{"compound": "GaTaO4", "space_group": "Pnc2", "method": "GGA-PBEsol", "highest zone-center phonon frequency of the computed cell [cm-1]": 850.7}
{"compound": "AgCaCuSi2", "space_group": "#22", "method": "PET-OMAD-S (machine-learned potential)", "highest zone-center phonon frequency of the computed cell [cm-1]": 437.9}
{"compound": "Sb4Se4BrCl3", "space_group": "P3m1", "method": "HSE06+D3", "highest zone-center phonon frequency of the computed cell [cm-1]": 228.8, "enthalpy of mixing ΔH_mix from the P3m1 end members SbSeCl and SbSeBr [meV per atom]": 0.446}
{"compound": "CsRbGeBrCl3", "space_group": "Imm2", "method": "PET-MAD-S 1.6 (machine-learned potential)", "highest zone-center phonon frequency of the computed cell [cm-1]": 200.9}
{"compound": "ordered In0.5Ga0.25Al0.25Sb", "space_group": "#82", "method": "HSE", "highest zone-center phonon frequency of the computed cell [cm-1]": 311.9}
{"compound": "AuPd3", "space_group": "#166", "method": "EAM (force field)", "highest zone-center phonon frequency of the computed cell [cm-1]": 191.3}
{"compound": "Na3AgCl3Br", "space_group": "Pm-3m", "method": "r²SCAN", "highest zone-center phonon frequency of the computed cell [cm-1]": 210.1, "enthalpy of mixing ΔH_mix from the Pm-3m end members Na4Cl3Br and Ag4Cl3Br [meV per atom]": 9.842}
{"compound": "AlCu3", "space_group": "R-3m", "method": "EAM (force field)", "highest zone-center phonon frequency of the computed cell [cm-1]": 286.6}
{"compound": "ordered Zn0.25Cd0.75S", "space_group": "#215", "method": "GGA-PBEsol", "highest zone-center phonon frequency of the computed cell [cm-1]": 297.5, "enthalpy of mixing ΔH_mix from the F-43m end members ZnS and CdS [meV per atom]": 9.805}
{"compound": "ordered Mg0.5Hg0.25Zn0.25Te0.5Se0.5", "space_group": "#25", "method": "r²SCAN", "highest zone-center phonon frequency of the computed cell [cm-1]": 276.3, "enthalpy of mixing ΔH_mix from the Pmm2 end members Mg2HgZnTe4 and Mg2HgZnSe4 [meV per atom]": 18.96}
{"compound": "AcBrSe", "space_group": "#129", "method": "GGA-PBEsol", "highest zone-center phonon frequency of the computed cell [cm-1]": 178.3}
{"compound": "Tl2SnPbS3", "space_group": "Cm", "method": "LDA", "highest zone-center phonon frequency of the computed cell [cm-1]": 249.9}
{"compound": "CrRbSTe", "space_group": "#8", "method": "HSE12", "highest zone-center phonon frequency of the computed cell [cm-1]": 309.1, "largest on-site spin moment [Bohr magnetons]": 3.237}
{"compound": "MgBe2S3", "space_group": "Cc", "method": "r²SCAN", "highest zone-center phonon frequency of the computed cell [cm-1]": 559.6}
{"compound": "ordered Si0.5Ge0.5O2", "space_group": "#9", "method": "rigid-ion Morse (force field)", "remark": "doubtful", "highest zone-center phonon frequency of the computed cell [cm-1]": 1111}
{"compound": "MgS2", "space_group": "#205", "method": "r²SCAN", "highest zone-center phonon frequency of the computed cell [cm-1]": 498.8}
{"compound": "LuSe4V", "space_group": "#88", "method": "GGA-PBEsol", "remark": "doubtful: differences from other cells or methods may come from unequal k-meshes, smearings or other settings", "highest zone-center phonon frequency of the computed cell [cm-1]": 337.9}
{"compound": "PtSi2", "space_group": "#225", "method": "PET-OMat-S (machine-learned potential)", "highest zone-center phonon frequency of the computed cell [cm-1]": 367.3}
{"compound": "Y2ScCu3O6", "space_group": "C2/m", "method": "r²SCAN", "highest zone-center phonon frequency of the computed cell [cm-1]": 687.3, "enthalpy of mixing ΔH_mix from the R-3m end members ScCuO2 and YCuO2 [meV per atom]": 11.88}
{"compound": "Cd3Hg3Se2Te4", "space_group": "#21", "method": "r²SCAN", "highest zone-center phonon frequency of the computed cell [cm-1]": 170.6, "enthalpy of mixing ΔH_mix from the I-4m2 end members Hg3SeTe2 and Cd3SeTe2 [meV per atom]": 4.502}
{"compound": "Rb5NaSOTe", "space_group": "P4mm", "method": "r²SCAN", "highest zone-center phonon frequency of the computed cell [cm-1]": 426.6, "enthalpy of mixing ΔH_mix from the P4/mmm end members Rb5NaO2Te and Rb5NaS2Te [meV per atom]": 4.561}
{"compound": "Mg2Ag2Ga2Se3S3", "space_group": "P1", "method": "HSE", "highest zone-center phonon frequency of the computed cell [cm-1]": 389.3, "enthalpy of mixing ΔH_mix from the Cm end members MgAgGaSe3 and MgAgGaS3 [meV per atom]": 5.085}
{"compound": "ordered Na0.5Li0.5CuS", "space_group": "#44", "method": "HSE", "highest zone-center phonon frequency of the computed cell [cm-1]": 342.8, "enthalpy of mixing ΔH_mix from the P63/mmc end members NaCuS and LiCuS [meV per atom]": 15.49}
{"compound": "KLu2O6Ta", "space_group": "#12", "method": "HSE", "highest zone-center phonon frequency of the computed cell [cm-1]": 828.8}
{"compound": "Zn2SnTe2Se2", "space_group": "P2", "method": "AM05", "highest zone-center phonon frequency of the computed cell [cm-1]": 222.7, "enthalpy of mixing ΔH_mix from the P-42m end members Zn2SnSe4 and Zn2SnTe4 [meV per atom]": 14.47}
{"compound": "ordered Al0.25Ga0.75As0.5Sb0.5", "space_group": "#5", "method": "HSE", "highest zone-center phonon frequency of the computed cell [cm-1]": 349.0, "enthalpy of mixing ΔH_mix from the I-42d end members Al2AsSb and Ga2AsSb [meV per atom]": 2.470}
{"compound": "BaCa3O4", "space_group": "Cmmm", "method": "HSE", "highest zone-center phonon frequency of the computed cell [cm-1]": 498.8}
{"compound": "rock-salt PSc", "method": "r²SCAN", "highest zone-center phonon frequency of the computed cell [cm-1]": 321.6}
{"compound": "MgHg3Te4", "space_group": "P-43m", "method": "LDA", "highest zone-center phonon frequency of the computed cell [cm-1]": 255.3}
{"compound": "GeSe", "space_group": "#11", "system": "cell parameters taken from SnSe", "method": "r2SCAN+rVV10", "highest zone-center phonon frequency of the computed cell [cm-1]": 201.2}
{"compound": "delafossite LuAgO2", "space_group": "R-3m", "method": "r²SCAN", "highest zone-center phonon frequency of the computed cell [cm-1]": 621.8}
{"compound": "BiFFr2H5Rb", "space_group": "#107", "method": "HSE12", "highest zone-center phonon frequency of the computed cell [cm-1]": 1443}